Compound; Space group; Case; Functional; Remark; Result
TiIn2F6; C2/m; (010) face, thickness t = 11.3 Å; PBEsol; -; ionization potential (IP) 6.13 eV
GaRu4Ti5; P4/mmm; tin substituting for gallium, site fraction 1/4; r²SCAN+SOC; -; electronic density of states near the Fermi level (within about 0.4 eV) 0.606 states/eV per atom
RbSrSb; P4/nmm; (101) surface, 9.3 Å film; vdW-DF2; -; ionization potential (IP) 2.22 eV
Al3Ga3ScN7; Cm; cadmium substituting for aluminum (site 2 of 3), site fraction 1/9; MACE-MPA-0+D3(BJ) (machine-learned potential); -; substitutional energy 4.66 eV
Ru2Ta; I41/amd; -; PBEsol; -; lowest optical phonon frequency at Γ (imaginary shown as negative) 59.16 cm⁻¹
MgSrBa2; P4/mmm; -; r²SCAN+SOC; -; ΔEf -0.03 eV/atom
KMnCl3; I4/mcm; neutral K vacancy, 30-atom cell; PBEsol; -; "mean radial shift ⟨Δr⟩ of the defect's first neighbours (negative if inward) 0.143 angstrom; maximum displacement of a host atom from its unrelaxed position 0.314 angstrom"
ordered Mg0.5Zn0.5Se; Cm; neutral magnesium antisite on the zinc site (site 3 of 3), simulation box of 24 atoms; PBEsol; doubtful: it relaxed to a cell whose proportions differ from the given one's by over 8%; "calculated widest band gap in the vicinity of the Fermi level 1.884 eV; calculated occupied-unoccupied gap 1.884 eV"
NiPdSb; F-43m; -; HSE06; doubtful: it includes the strain energy of another functional's geometry; ΔEf -0.31 eV/atom
C14N2H6SeS; P1; -; vdW-DF3-opt2; -; volume per atom 11.1 Å3/atom
W2IrCo; P4/mmm; neutral Co vacancy, 32-atom cell, from the pure elements; HSE06; doubtful: it includes the strain energy of another functional's geometry; formation energy 2.72 eV
AlB2-type TiB2; P6/mmm; As substituting for Ti, 1 in 8; HSE06; -; substitutional energy 8.17 eV